{"compound": "Ca4AsCl5", "space_group": "C2/m", "method": "r2SCAN+rVV10 shifted to the HSE06 gap", "computed onset above band gap [eV]": 0.04, "onset of direct absorption at 10 per μm [eV]": 3.82, "direct absorption at 589 nm [per μm]": 0.00, "efficiency of an ideal solar cell 0.5 μm thick by direct absorption [%]": 10.4}
{"compound": "gamma-Ag3SI", "method": "r2SCAN with spin–orbit coupling", "valence spin splitting [meV]": 220, "conduction spin splitting [meV]": 0.00, "conduction spin splitting coefficient α [eV Å]": 0.08}
{"compound": "tetragonal Au2Sn intermetallic", "space_group": "I4/mmm, No. 139", "method": "r2SCAN meta-GGA", "mean Bader charge (Au) [e]": -0.41, "mean Bader charge (Sn) [e]": 0.83}
{"compound": "triclinic calcium scandium iodide (CaSc2I6)", "space_group": "P-1, No. 2", "method": "r2SCAN+rVV10", "nearest neighbours (Sc–I) [Å]": 2.89, "nearest neighbours (Ca–I) [Å]": 3.06}
{"compound": "orthorhombic Fe4TeSe3", "space_group": "Amm2, No. 38", "method": "r2SCAN+rVV10", "electrons per atom (filled shells, Se 4p)": 4.7, "band centre from the valence band top (filled shells, Se 4p) [eV]": -3.86}
{"compound": "tetragonal HfPdPt2 intermetallic", "space_group": "P4/mmm, No. 123", "method": "r2SCAN meta-GGA", "states at Fermi level with spin-orbit coupling [per eV per atom]": 0.07}
{"compound": "VNiP", "space_group": "P-62m", "method": "r2SCAN meta-GGA", "plasma frequency [eV]": 1.93, "rms Fermi velocity [×10⁵ m/s]": 1.51, "resistivity times mean free path [×10⁻¹⁶ Ω m²]": 21.2, "lowest plasma frequency [eV]": 1.42, "highest plasma frequency [eV]": 2.67, "resistivity times mean free path along best axis [×10⁻¹⁶ Ω m²]": 11.5}
{"compound": "monoclinic sodium thallium iron chloride (NaTlFe2Cl8)", "space_group": "C2/m, No. 12", "method": "HSE06 hybrid DFT", "computed least direct gap [eV]": 3.38, "computed band gap with spin-orbit coupling [eV]": 3.31}
{"compound": "SrRhO2", "space_group": "Cmcm", "method": "r2SCAN meta-GGA", "wavelength (dip in reflectance) [nm]": 480, "reflectance (dip in reflectance) [%]": 13}
{"compound": "orthorhombic titanium nickel silicide (Ti2Ni3Si4)", "space_group": "Cmce, No. 64", "method": "r2SCAN meta-GGA", "electrons per atom (filled shells, Ti 3d)": 3.1, "band centre from the Fermi level (filled shells, Ti 3d) [eV]": -2.16, "electrons per atom (filled shells, Ni 3d)": 8.9, "band centre from the Fermi level (filled shells, Ni 3d) [eV]": -2.99, "electrons per atom (filled shells, Si 3p)": 3.0, "band centre from the Fermi level (filled shells, Si 3p) [eV]": -4.70}
{"compound": "hexagonal barium zinc germanide (BaZnGe)", "space_group": "P-6m2, No. 187", "method": "r2SCAN meta-GGA", "energy of formation [eV/atom]": -0.59}
{"compound": "monoclinic actinium tantalum oxide (Ac5Ta2O12)", "space_group": "C2/m, No. 12", "method": "r2SCAN meta-GGA", "hole mass (along b) [m_e]": 4.8}
{"compound": "hexagonal strontium gallium nitride (Sr6GaN5)", "space_group": "P6_3/mcm, No. 193", "method": "r2SCAN meta-GGA", "shear modulus [GPa]": 31.2, "Young's modulus [GPa]": 81.0, "Poisson ratio": 0.30, "density [g/cm³]": 4.42, "hydrostatic bulk modulus [GPa]": 66.5, "universal anisotropy index": 0.84}
{"compound": "orthorhombic Ba2Pt2Zn intermetallic", "space_group": "Fdd2, No. 43", "method": "r2SCAN meta-GGA", "volume [Å³/atom]": 26.0}
{"compound": "tetragonal V4WFe5 intermetallic", "space_group": "P4/mmm, No. 123", "method": "r2SCAN meta-GGA", "field gradient Vzz (W) [×10²¹ V/m²]": 4.83, "field gradient's asymmetry (W)": 0.00}
{"compound": "rhombohedral Sr3Ag7Zn2 intermetallic", "space_group": "R-3m, No. 166", "method": "r2SCAN meta-GGA", "mean Bader charge (Sr) [e]": 1.33, "mean Bader charge (Ag) [e]": -0.57, "mean Bader charge (Zn) [e]": 0.02}
{"compound": "monoclinic Rh2PdSn4 intermetallic", "space_group": "C2/m, No. 12", "method": "r2SCAN meta-GGA", "remark": "metallic, and in good metals electrons carry most of the heat", "bulk over shear modulus": 2.43, "longitudinal sound speed [km/s]": 4.16, "transverse sound speed [km/s]": 2.14, "mean sound speed [km/s]": 2.40, "Debye temperature [K]": 262, "minimum lattice thermal conductivity [W/(m K)]": 0.63}
{"compound": "monoclinic scandium tungsten carbide (Sc2W2C3)", "space_group": "C2/m, No. 12", "method": "r2SCAN meta-GGA", "interband ε2 (0.5 eV)": 36, "interband ε2 (0.75 eV)": 42, "interband ε2 (1 eV)": 37, "interband ε2 (1.25 eV)": 25, "interband ε2 (1.5 eV)": 20, "interband ε2 (2 eV)": 15}
{"compound": "tetragonal lanthanum chromium ruthenium phosphide (LaCrRuP2)", "space_group": "I-4m2, No. 119", "method": "r2SCAN with spin–orbit coupling", "magnetic anisotropy constant [MJ/m³]": 1.05, "magnetic anisotropy energy [meV per magnetic atom]": 0.58}
{"compound": "orthorhombic Mg5Ni6Sn intermetallic", "space_group": "Cmmm, No. 65", "method": "r2SCAN meta-GGA", "nearest neighbours (Mg–Ni) [Å]": 2.61, "nearest neighbours (Ni–Sn) [Å]": 2.61}
{"compound": "orthorhombic MoRu3 intermetallic", "space_group": "Pmmn, No. 59", "method": "r2SCAN meta-GGA", "unscreened plasma energy of free electrons [eV]": 5.91, "least unscreened plasma energy over polarisations [eV]": 5.06, "lowest plasmon [eV]": 10.89, "sunlight absorbed by an opaque piece [%]": 31, "daylight through a 10 nm film [%]": 9, "width of hyperbolic range [eV]": 0.00}
{"compound": "triclinic C18H10O3S3", "space_group": "P-1, No. 2", "method": "r2SCAN+rVV10 shifted to the HSE06 gap", "refractive index at 589 nm (at 21° from a)": 1.77, "refractive index at 589 nm (at 38° from b)": 2.36, "refractive index at 589 nm (at 23° from c)": 3.66}
{"compound": "monoclinic MnBaB2O5", "space_group": "P2_1/c, No. 14", "method": "r2SCAN+U", "hole mass (along c) [m_e]": 48, "hole mass (along b) [m_e]": 49}
{"compound": "orthorhombic Ca2Cu5Al5 intermetallic", "space_group": "Pmmm, No. 47", "method": "r2SCAN meta-GGA", "elastic constant (C44) [GPa]": 57.3, "elastic constant (C55) [GPa]": 71.4, "elastic constant (C66) [GPa]": 66.6}